DFT results

Q: What does DD-r2SCAN give for Mg incorporated on the Si sublattice next to C incorporated on the Si sublattice in quartz (SiO$_{2}$) in No. 154 (energetically preferred configuration in each charge state) (remark: depends on the cell's size; not checked against measurements)?
A: The lowest eigenvalue of the elastic dipole tensor in charge state 0 (positive for lattice expansion) is -17.5 eV, the intermediate eigenvalue of the elastic dipole tensor in charge state 0 (positive for lattice expansion) is 3.4 eV and the maximum eigenvalue of the elastic dipole tensor P$_{ij}$ for q = 0 (positive = expansive) is 9.0 eV.